crystal, symmetry, method, formation energy [eV/atom]
Ge3Te4, #166, rev-vdW-DF2, -0.1